DFT results

SiC (silicon carbide), interstitial B diffusion, 4H, charge state +3
functional: HSE06
remark: this method missed its lab check
E_m in the (0 0 1) plane: 1.50 eV